First-principles data

* zirconium interstitial in amorphous TiB2, largest-void insertion with ionic relaxation, mean of the per-site values: RPBE on r2SCAN geometries (remark: the same calculation in r2SCAN missed its lab check; a learned potential made the glass; an estimate, as the glass settled further at some sites; single hops understate the barrier to diffusion) saddle-point energy of the lowest-barrier hop relative to bulk Zr 2.50 eV
* tantalum interstitial in amorphous Ru70Ta30, largest-void insertion with ionic relaxation, mean of the per-site values: r2SCAN (remark: not checked against measurements; a learned potential made the glass; other atoms move most in some hops) saddle-point energy of the lowest-barrier hop relative to bulk Ta 1.55 eV
* lanthanum interstitial in amorphous Ta2N, largest-void insertion with ionic relaxation, mean of the per-site values: r2SCAN (remark: this method missed its lab check; a learned potential made the glass; other atoms move most in some hops; an estimate, as the glass settled further at some sites; single hops understate the barrier to diffusion) saddle-point energy of the lowest-barrier hop relative to bulk La 3.53 eV
* antimony interstitial in amorphous Ru72B28, largest-void insertion with ionic relaxation, mean of the per-site values: PBEsol on r2SCAN geometries (remark: not checked against measurements; a learned potential made the glass; other atoms move most in some hops) saddle-point energy of the lowest-barrier hop relative to bulk Sb 3.06 eV